Calculated properties

According to DFT-r2SCAN, an O atom (bonded to 2 In and 1 Ga at 1.81 to 2.25 Å) in amorphous In-Ga oxide (In:Ga = 2:1) (defect-free, quenched sample 6) (remark: such values missed their lab check; a learned potential made the glass) has a quadrupole coupling C_Q of ¹⁷O of -5.72 MHz and a field-gradient asymmetry η of 0.82. At the PBEsol ΔSCF on r2SCAN+rVV10 geometries level, a C atom (bonded to H, O and 2 C) of intact adsorbed AlMe2(OiPr) on bare monoclinic HfO2(-111) (coverage 0.76 per nm²) (remark: not checked against measurements) shows a core-level C 1s binding-energy shift (relative to C bonded to H, O and 2 C in gaseous AlMe2(OiPr)) of -0.13 eV. According to RPBE//r2SCAN+rVV10, the removal of one surface atom as RhCl3(g) on Cl-covered Rh(100) at a coverage of 10.5 Cl atoms/nm², starting from the clean surface (lateral cell area of 1.15 nm²) (remark: not checked against measurements; an upper bound; its electronic state is in doubt; r2SCAN+rVV10's magnetism here may be an artefact) has a removal energy (at the easiest site found, with any ligands taken from the surface) of 0.47 eV. At the HSE06 on r2SCAN geometries level, an added Mo atom in a-GeSe (charge state 0, averaged over the lowest-energy site in each cell) (remark: not checked against measurements; a learned potential made the glass) shows a solution energy (against a free Mo atom) of -4.93 eV. At the PBEsol on HSE06 geometries level, a substitutional Ta impurity at the Zr site neighboring a substitutional C impurity at the O site (TaZr–CO) in monoclinic zirconia in P21/c (charge 0, spin 1/2, on the O site with 4 Zr at a mean 2.21 Å, about C1 symmetry, nucleus: Zr with 6 O at 2.04 to 2.29 Å and 1 C at 2.35 Å, 2.35 Å from the atom with the most spin) (remark: hardly checked against measurements for such a metal; this charge is never the stable one; the isotropic part is numerically unsure by about 3 MHz; the isotropic part lacks core polarization) shows an isotropic ⁹¹Zr hyperfine coupling a of -45.6 MHz. At the LAK ΔSCF on r2SCAN geometries level, a Zn atom (with a share of the trapped electrons; neighbours O at 1.91 and 1.93 Å; nearest metal In at 2.61 Å; 1.48 Å from the defect) at an O vacancy with one H 3.6 Å away (charge -1; as H on metal; the missing O was bonded to 2 In and 1 Ga; the metals nearest to the vacant site are Zn at 1.5 Å, In at 1.9 Å, Zn at 2.1 Å, Zn at 2.6 Å and Ga at 3.0 Å) in amorphous InGaZnO4 generated with a cooling rate of 270 K/ps (remark: not checked against measurements; a learned potential made the glass; metals trap two of the electrons, and in HSE06 such forms are almost never as stable as charge +1; includes a lasting rearrangement of the glass; without the cell's charged background, about 0.2 eV higher per unit of positive charge) shows a core-level Zn 2p binding-energy shift (relative to its element's mean in the defect-free film) of 0.35 eV. According to ωB97X-D3(BJ), the transition state for the gas-phase ligand-exchange reaction SnCl4 + SiH(CH3)3 → SnHCl3 + SiCl(CH3)3 (S = 0 pathway) has a Sn-Cl distance (breaking bond) of 2.51 Å, a Sn-Cl Mayer bond order (breaking bond) of 0.60, a Si-H distance (breaking bond) of 1.76 Å, a Si-H Mayer bond order (breaking bond) of 0.37, a Sn-H distance (forming bond) of 1.78 Å and a Sn-H Mayer bond order (forming bond) of 0.53. According to ωB97M-V/SMD//B3LYP-D4, the first transition state in the aqueous cleavage of the Si-N bond of SiCl(OH)2-NHSiH3 (a cluster model of nitride with leftover Cl) by HF with HCl (3 further explicit waters, etchant at 1 mol/L, its parts already together, associative path; at this point: Si-F forms) has a Si-N Wiberg bond order (bond to the leaving group) of 0.57, an intrinsic atomic orbital charge on the central Si of 1.75 e, an intrinsic atomic orbital charge on the leaving N of -0.97 e and a Si-F Wiberg bond order (forming bond) of 0.16.